{"formula": "the gas-phase ion-pair formation e⁻ + IrO(OH)2 → Ir(OH)2⁺ + O⁻ + e⁻", "xc": "ωB97M-V//ωB97X-D3(BJ)", "remark": "not checked against measurements; includes a large, rough spin-orbit shift", "thermodynamic threshold (T = 0 K) [eV]": 11.76}
{"formula": "Br⁻ formation from gaseous SnHBr2 by electron-induced ion-pair dissociation, leaving SnHBr⁺", "xc": "B2GP-PLYP-D3(BJ)//ωB97X-D3(BJ)", "remark": "not checked against measurements", "thermodynamic threshold (T = 0 K) [eV]": 7.59}
{"formula": "gas-phase ion-pair formation e⁻ + PCl2(OSiMe3) → PCl2⁻ + OSiMe3⁺ (rearranged) + e⁻", "xc": "r2SCAN-D4//ωB97X-D3(BJ)", "remark": "not checked against measurements", "thermodynamic threshold (T = 0 K) [eV]": 8.87}
{"formula": "H⁻ formation from gaseous BH2(NH3) by electron-induced ion-pair dissociation, leaving BH(NH3)⁺", "xc": "r2SCAN-D4//ωB97X-D3(BJ)", "remark": "not checked against measurements", "thermodynamic threshold (T = 0 K) [eV]": 9.68}
{"formula": "gas-phase dissociative electron attachment e⁻ + Ni(CO)3(NMe3) → Ni(CO)2(NMe3)⁻ + CO", "xc": "PBE0-D3(BJ)//ωB97X-D3(BJ)", "remark": "not checked against measurements; the double hybrid and the other functionals disagree", "thermodynamic threshold (T = 0 K) [eV]": 1.11}
{"formula": "gas-phase dissociative ionization e⁻ + ZrCpBr2 → ZrCpBr⁺ + Br + 2 e⁻", "xc": "PBE0-D3(BJ)//ωB97X-D3(BJ)", "remark": "not checked against measurements", "thermodynamic threshold (T = 0 K) [eV]": 10.75}
{"formula": "gas-phase dissociative electron attachment e⁻ + Ru(EtCp) → Ru + EtCp⁻", "xc": "B2GP-PLYP-D3(BJ)//ωB97X-D3(BJ)", "remark": "not checked against measurements; an atom's spin-orbit lowering may be too small", "thermodynamic threshold (T = 0 K) [eV]": 1.71}
{"formula": "the gas-phase dissociative electron attachment e⁻ + SF4 → SF3⁻ + F", "xc": "B2GP-PLYP-D3(BJ)//ωB97X-D3(BJ)", "remark": "not checked against measurements", "thermodynamic threshold (T = 0 K) [eV]": 0.97}
{"formula": "H⁻ formation from gaseous SnHCl by electron-induced ion-pair dissociation, leaving SnCl⁺", "xc": "r2SCAN-D4//ωB97X-D3(BJ)", "remark": "not checked against measurements", "thermodynamic threshold (T = 0 K) [eV]": 9.02}
{"formula": "gas-phase dissociative electron attachment e⁻ + PPhCl2 → PCl2 + Ph⁻", "xc": "PBE0-D3(BJ)//ωB97X-D3(BJ)", "remark": "not checked against measurements", "thermodynamic threshold (T = 0 K) [eV]": 2.38}
{"formula": "gas-phase dissociative electron attachment e⁻ + CuCp(C2Me2) → CuCp⁻ + MeC≡CMe", "case": "C2Me2: 2-butyne", "xc": "B2GP-PLYP-D3(BJ)//ωB97X-D3(BJ)", "remark": "not checked against measurements; a structure keeps a stray imaginary mode", "thermodynamic threshold (T = 0 K) [eV]": 1.03}
{"formula": "the gas-phase dissociative electron attachment e⁻ + C2H5I → C2H5 + I⁻", "case": "parent molecule: iodoethane", "xc": "r2SCAN-D4//ωB97X-D3(BJ)", "remark": "not checked against measurements", "thermodynamic threshold (T = 0 K) [eV]": -0.82}